formula & case & theory & remark & a_iso(²⁷Al) [MHz] & b(²⁷Al) = (A∥ − A_iso)/2 [MHz] \\
\hline
diamond (carbon) & complex of substitutional aluminum and interstitial carbon, charge 0, spin 1/2, about C1 symmetry, nucleus: Al with 5 C at 1.79 to 2.24 Å, part of the defect, 4.11 Å from the atom with the most spin & DD-PBE0 on HSE06 geometries & the isotropic part lacks core polarization & 1.45 & 1.23 \\